Simulation summary

Crystal & Space group & System & Method & Remark & Result & experiment \\
\hline
Ag$_{2}$SnCl$_{6}$ & R-3 & (10-17) surface & r2SCAN+rVV10 & - & surface energy per unit area 0.19 J m-2 & - \\
ScNb3O6 & P63/mcm & - & DFT (PBEsol) & - & G 120 GPa; Young's modulus 294 GPa & - \\
Pd$_{4}$Hg$_{5}$Sb & Cmmm & - & r2SCAN meta-GGA & - & mean atomic volume 19.0 Å3/atom & - \\
Cs2GeO3 & Cmcm & - & HSE06 hybrid DFT & - & net magnetization 0.00 Bohr magnetons per atom & - \\
Pr2Ti2O7 & Fd-3m & - & HSE06 hybrid DFT & 4f levels left out & calculated lowest direct bandgap 4.49 eV & - \\
Co3AlSi5 & Imm2 & (031) surface, no spin & r2SCAN meta-GGA & - & surface energy per unit area 1.66 J m-2 & - \\
CuIn4Nb5O20 & P-1 & (010) surface & r2SCAN meta-GGA & - & H adsorption energy at an anion site -2.30 eV & - \\
ScCuSn & P6$_{3}$mc & - & r2SCAN meta-GGA & - & net magnetization 0.00 Bohr magnetons per atom & - \\
Al$_{2}$Cr$_{2}$Se$_{5}$ & P6$_{3}$/mmc & - & r2SCAN+rVV10 & the magnetic order is undecided & net magnetization 0.89 Bohr magnetons per atom & - \\
Hf$_{9}$Ta$_{7}$N$_{24}$ & R3 & - & r2SCAN meta-GGA & - & ΔE$_{f}$ -1.58 eV/atom & - \\
Sb$_{2}$Te$_{3}$ & C2/m & - & r2SCAN+D4 & - & volumetric mass density 6.06 g cm⁻³ & Sb2Te3 (R-3m): density 6.5 g/cm³ (300 K) \\
Au$_{2}$Ta$_{12}$N$_{11}$ & P6$_{3}$/mmc & - & r2SCAN meta-GGA & - & volumetric mass density 15.63 g cm⁻³; E$_{hull}$ (compound itself excluded from the hull) 46 meV/atom; total DOS at the Fermi energy 0.07 per eV per atom & - \\
CaB2C2 & I4/mcm & - & the study of doping limits (r2SCAN, against HSE06's band edges) & - & E$_{F}$ − E$_{V}$ at the p-type doping limit -0.24 eV; n-type doping limit below the conduction band minimum -1.97 eV & - \\
Zr$_{2}$AlN & Pmmn & - & r2SCAN meta-GGA & - & ΔE$_{f}$ -1.21 eV/atom & - \\
SeO$_{2}$ & Pbcm & - & HSE06 hybrid DFT & - & calculated band gap 4.77 eV & - \\
Fe$_{3}$Se$_{7}$ & C2/c & - & r2SCAN+rVV10 & - & net magnetization 0.00 Bohr magnetons per atom & - \\
Pr$_{3}$CBr$_{5}$ & C2/m & - & r2SCAN+rVV10 & - & ΔE$_{f}$ -1.80 eV/atom & - \\
Ca$_{3}$Y$_{2}$GeS$_{4}$ & Cm & - & r2SCAN meta-GGA & - & ΔE$_{f}$ -2.10 eV/atom & - \\
ZnAl$_{2}$GeN$_{4}$ & I-4 & - & r2SCAN meta-GGA & - & K$_{0}$ 201 GPa & - \\
Sc$_{4}$RhSn$_{4}$ & C2/m & neutral tin-site vacancy, Sn-rich & r2SCAN meta-GGA & - & ΔE$_{f}$ 1.23 eV & - \\
Li$_{2}$CuI$_{3}$ & Cmc2$_{1}$ & - & r2SCAN meta-GGA & - & volumetric mass density 4.10 g cm⁻³; E$_{hull}$ (compound itself excluded from the hull) 18 meV/atom; energy of cohesion 2.78 eV/atom & - \\
AgPtO3 & R-3 & - & r2SCAN meta-GGA & - & volumetric mass density 9.22 g cm⁻³; E$_{hull}$ (compound itself excluded from the hull) 64 meV/atom; energy of cohesion 3.79 eV/atom; total DOS at the Fermi energy 0.51 per eV per atom & - \\
FeGa & Pnma & (100) surface & r2SCAN meta-GGA & - & surface energy per unit area 1.16 J m-2 & - \\
Cu$_{2}$O & Pbcm & (120) surface & r2SCAN+U+rVV10 & perhaps lowered by a distortion & surface energy per unit area 0.89 J m-2 & - \\
AgHgI$_{2}$ & P-1 & (010) surface & r2SCAN+rVV10 & - & surface energy per unit area 0.13 J m-2 & - \\
Sr$_{3}$WO$_{6}$ & P2$_{1}$/c & - & r2SCAN meta-GGA & - & ΔE$_{f}$ -3.00 eV/atom & - \\
K$_{2}$MgBeP$_{2}$ & Ibam & - & HSE06 hybrid DFT & - & calculated lowest direct bandgap 2.46 eV & - \\
ordered Sn$_{0.25}$Ge$_{0.75}$O$_{2}$ & Immm & - & r2SCAN meta-GGA & - & G 125 GPa; Young's modulus 319 GPa & - \\
Ba$_{6}$Pb$_{7}$HgSe$_{14}$ & R-3 & - & r2SCAN+rVV10 & - & mean atomic volume 31.7 Å3/atom & - \\
skutterudite Co$_{2}$Ge$_{3}$S$_{3}$ & - & - & r2SCAN meta-GGA & - & net magnetization 0.00 Bohr magnetons per atom & - \\
SnNb$_{3}$O$_{6}$ & P6$_{3}$ & - & r2SCAN meta-GGA & - & ΔE$_{f}$ -2.32 eV/atom & - \\
RbBa2Hf2TaO9 & Cmcm & - & r2SCAN meta-GGA & - & volumetric mass density 7.79 g cm⁻³; E$_{hull}$ (compound itself excluded from the hull) 40 meV/atom; energy of cohesion 6.77 eV/atom & - \\